DFT results

orthorhombic Zr3Zn5 (Amm2, #38) | DFT-r2SCAN | average atomic basin volume of zirconium from Bader analysis: 16.7 Å³ | average atomic basin volume of zinc from Bader analysis: 17.9 Å³
trigonal NbVCl6 (P-31m, #162) | r²SCAN+U+rVV10 | average atomic basin volume of niobium from Bader analysis: 11.7 Å³ | average atomic basin volume of vanadium from Bader analysis: 10.6 Å³ | average atomic basin volume of chlorine from Bader analysis: 28.8 Å³
triclinic C17H14N2O (P-1, #2) | r²SCAN+rVV10 | average atomic basin volume of carbon from Bader analysis: 10.3 Å³ | average atomic basin volume of hydrogen from Bader analysis: 6.5 Å³ | average atomic basin volume of oxygen from Bader analysis: 15.2 Å³ | average atomic basin volume of nitrogen from Bader analysis: 17.0 Å³
monoclinic MgIrSn3 (C2/m, #12) | DFT-r2SCAN | average atomic basin volume of magnesium from Bader analysis: 6.9 Å³ | average atomic basin volume of iridium from Bader analysis: 28.9 Å³ | average atomic basin volume of tin from Bader analysis: 26.6 Å³
La5Ni4 (C2/m) | DFT-r2SCAN | average atomic basin volume of lanthanum from Bader analysis: 26.5 Å³ | average atomic basin volume of nickel from Bader analysis: 22.4 Å³
trigonal LiTl2RuCl6 (P-3m1, #164) | r²SCAN+rVV10 | average atomic basin volume of lithium from Bader analysis: 3.3 Å³ | average atomic basin volume of thallium from Bader analysis: 30.4 Å³ | average atomic basin volume of ruthenium from Bader analysis: 13.1 Å³ | average atomic basin volume of chlorine from Bader analysis: 26.7 Å³
tetragonal Ba2Au4Zn3Bi (P-4m2, #115) | DFT-r2SCAN | average atomic basin volume of barium from Bader analysis: 26.2 Å³ | average atomic basin volume of gold from Bader analysis: 27.8 Å³ | average atomic basin volume of zinc from Bader analysis: 16.5 Å³ | average atomic basin volume of bismuth from Bader analysis: 28.5 Å³
monoclinic K2Zn2TeO6 (C2/m, #12) | DFT-r2SCAN | average atomic basin volume of potassium from Bader analysis: 18.2 Å³ | average atomic basin volume of zinc from Bader analysis: 9.3 Å³ | average atomic basin volume of tellurium from Bader analysis: 8.7 Å³ | average atomic basin volume of oxygen from Bader analysis: 14.4 Å³